DFT results

compound	symmetry	case	functional	result
InCuNi2	I4/mmm	-	HSE12	lowest optical phonon at the zone centre (negative if imaginary) 149.6 cm⁻¹
GaV4CdC2	P-6m2	-	PBEsol	lowest optical phonon at the zone centre (negative if imaginary) 76.38 cm⁻¹; resistivity from phonons at 300 K (in the basal plane) 25.27 μΩ cm; resistivity from phonons at 300 K (along c) 98.26 μΩ cm; electron-phonon coupling constant λ 0.244; electrons' mean free path at 300 K 7.610 nm
ordered BeS0.5Se0.5	I-42d	4 GPa	r2SCAN	lowest optical phonon at the zone centre (negative if imaginary) 167.5 cm⁻¹; mean electronic relative permittivity 5.353; long-wavelength refractive index (mean over directions) 2.314; birefringence (extraordinary less ordinary index) 0.000
SrLiNaSiO4	I-4	(001) in-plane biaxial strain of -3%	PBEsol	lowest optical phonon at the zone centre (negative if imaginary) 131.2 cm⁻¹; mean electronic relative permittivity 3.017; long-wavelength refractive index (mean over directions) 1.737; birefringence (extraordinary less ordinary index) 0.015
ZnCd5SSe5	R3	(0001) in-plane biaxial strain of +0.5%	r2SCAN	lowest optical phonon at the zone centre (negative if imaginary) 37.43 cm⁻¹
Co5Ru	P-62m	-	PET-OMat-S (machine-learned potential)	lowest optical phonon at the zone centre (negative if imaginary) 157.0 cm⁻¹
Al3NiLa4	Pmm2	using the La4NiGa3 cell parameters	HSE06	lowest optical phonon at the zone centre (negative if imaginary) -31.26 cm⁻¹
Ba3Tl2O5Se	P4/mmm	-	r2SCAN	lowest optical phonon at the zone centre (negative if imaginary) -73.14 cm⁻¹